{"formula": "CH2N6O2", "sg": "P-1", "xc": "r²SCAN+rVV10", "C45 [GPa]": -1.3, "C46 [GPa]": 1.2, "C56 [GPa]": -0.7}
{"formula": "SnNi2BiO6", "sg": "R3, No. 146", "xc": "r²SCAN+U", "C11 [GPa]": 278, "C12 [GPa]": 135, "C13 [GPa]": 109, "C33 [GPa]": 203, "C44 [GPa]": 79.9, "C14 [GPa]": -4.4}
{"formula": "Ti2NiS4", "sg": "C2/m, No. 12", "xc": "DFT-r2SCAN", "C46 [GPa]": 4.0}
{"formula": "ZnCo(HPO3)2·5H2O", "sg": "P-1", "xc": "r²SCAN+U", "C44 [GPa]": 13.6, "C55 [GPa]": 12.8, "C66 [GPa]": 5.0, "C14 [GPa]": 1.5, "C15 [GPa]": -1.9, "C16 [GPa]": 2.5}